## diamond (carbon), W substitutional (W_C), charge -1, spin 1/2, about D2d symmetry, nucleus: C with 4 C at 1.54 to 1.56 Å, 2.96 Å from the atom with the most spin, mean of 4 alike
HSE06 results
principal ¹³C hyperfine coupling constant of smallest magnitude: 1.85 MHz
intermediate-magnitude principal value of the ¹³C hyperfine tensor: 2.00 MHz
largest-magnitude principal value of the ¹³C hyperfine tensor: 4.10 MHz
core polarisation term of the ¹³C isotropic HFCC: 0.22 MHz

## 4H-silicon carbide (No. 186), Sc at the Si position adjacent to antisite C on the Si sublattice (Sc_Si–C_Si), 4H polytype, charge 0, spin 1/2, on the hexagonal site of Si and the quasi-cubic site of Si, about Cs symmetry, nucleus: C with 4 Si at 1.88 Å, 2.9 Å from the atom with the most spin, mean of 2 alike
HSE06 results
principal ¹³C hyperfine coupling constant of smallest magnitude: 13.5 MHz
intermediate-magnitude principal value of the ¹³C hyperfine tensor: 13.8 MHz
largest-magnitude principal value of the ¹³C hyperfine tensor: 28.6 MHz
core polarisation term of the ¹³C isotropic HFCC: -5.03 MHz